Computed values

| Crystal | Method | Electric dipole moment [D] |
|---|---|---|
| gaseous W(CH3CH(CH3)O)Cl4 | ωB97X-D3(BJ) | 5.23 |